Formula; Case; Method; Remark; 0 K thermochemical threshold energy [eV]
gas-phase dissociative ionization e⁻ + Mo(CO)2(CNMe) → Mo(CO)2⁺ + CNMe + 2 e⁻; CNMe: methyl isocyanide; CCSD(T)//ωB97X-D3(BJ); "not checked against measurements; a large triples correction"; 9.36
gas-phase dissociative electron attachment e⁻ + Mo(CO)(CNMe) → Mo(CO) + CNMe⁻ (as loosely held pieces); CNMe: methyl isocyanide; CCSD(T)//ωB97X-D3(BJ); "not checked against measurements; some of this molecule's thresholds have a large triples correction; a ground state's spin is unsure"; 1.95
SiFBrI⁻ + F dissociation channel of electron attachment to an isolated SiF₂BrI molecule; -; B2GP-PLYP-D3(BJ)//ωB97X-D3(BJ); not checked against measurements; 3.48
gas-phase dissociative electron attachment e⁻ + InH2(NEt2) → InH(NEt2) + H⁻; -; PBE0-D3(BJ)//ωB97X-D3(BJ); not checked against measurements; 2.31
MoCl₃Br⁻ + Cl dissociation channel of electron attachment to an isolated MoCl₄Br molecule; -; PBE0-D3(BJ)//ωB97X-D3(BJ); not checked against measurements; -0.85
the gas-phase dissociative ionization e⁻ + HfCl(OMe) → HfCl + OCH3⁺ (rearranged) + 2 e⁻; -; r2SCAN-D4//ωB97X-D3(BJ); "not checked against measurements; the spin-orbit correction may lower a closed shell slightly too much"; 12.72
dissociative attachment process e + SiH₂BrI → H⁻ + SiHBrI in the gas phase; -; B2GP-PLYP-D3(BJ)//ωB97X-D3(BJ); not checked against measurements; 3.13
the gas-phase dissociative electron attachment e⁻ + IrOCl4 → IrCl4 + O⁻; -; CCSD(T)//ωB97X-D3(BJ); "not checked against measurements; some of this molecule's thresholds have a large triples correction"; 1.73
the gas-phase dissociative electron attachment e⁻ + BMe3(AsH3) → BMe2(AsH3)⁻ (rearranged) + CH3; -; ωB97M-V//ωB97X-D3(BJ); not checked against measurements; 0.58
the gas-phase dissociative electron attachment e⁻ + RhMe(CO)3 → RhMe(CO)2⁻ + CO; -; B2GP-PLYP-D3(BJ)//ωB97X-D3(BJ); not checked against measurements; 0.05
gas-phase ion-pair formation e⁻ + MeNH2 → NHMe⁺ (rearranged) + H⁻ + e⁻; parent molecule: methylamine; PBE0-D3(BJ)//ωB97X-D3(BJ); not checked against measurements; 9.56
electron-impact cracking of HfF₄(OH₂) gas to HfF₄⁺ + H₂O + 2e⁻; -; PBE0-D3(BJ)//ωB97X-D3(BJ); not checked against measurements; 14.55